When an O atom (bonded to 1 In, 2 Ga and 1 Zn; to 2 Ga and 1 Zn without the defect; 3.36 Å from the defect) at an O vacancy holding two H (charge 0; as two H on metals; the missing O was bonded to 2 In and 2 Zn; nearest metals Zn at 1.8 Å, Zn at 2.0 Å, In at 2.2 Å, Ga at 3.4 Å and Ga at 3.5 Å) in amorphous InGaZnO4 (cooled at 270 K/ps) is calculated with r²SCAN (remark: such values missed their lab check; a learned potential made the glass; includes a lasting rearrangement of the glass), the quadrupole coupling C_Q of ¹⁷O is 3.31 MHz and the field-gradient asymmetry η is 0.86.

We ran r²SCAN on an O atom (bonded to 3 In and 1 Ga; 2.99 Å from the defect) at an O vacancy (charge +2; the missing O was bonded to 2 In and 2 Zn; nearest metals Zn at 2.2 Å, Zn at 2.7 Å, In at 2.9 Å, Ga at 3.1 Å and Ga at 3.1 Å) in amorphous indium gallium zinc oxide with an atomic ratio of In:Ga:Zn = 3:1:1 (remark: such values missed their lab check; a learned potential made the glass) and found that its quadrupole coupling C_Q of ¹⁷O is -2.54 MHz and its field-gradient asymmetry η is 0.39.